Computed values

crystal; space group; case; method; remark; zero-field splitting D (spin-spin part only) [MHz]; size of the zero-field splitting E (spin-spin part only) [MHz]
4H-SiC; P63mc; Zn_{Si}, 4H polytype, charge state 0, S = 1, hexagonal Si site, approximately Cs symmetry; PBEsol on HSE06 geometries; "such values missed their lab check; not corrected for spin contamination; values under 150 MHz may be the supercell's"; 1489; 21
alpha-quartz SiO2; P3221; B on Si's site next to C on O's site, charge -1, spin 1, about C1 symmetry; DD-PBE0 on HSE06 geometries; "such values missed their lab check; not corrected for spin contamination"; 24129; 176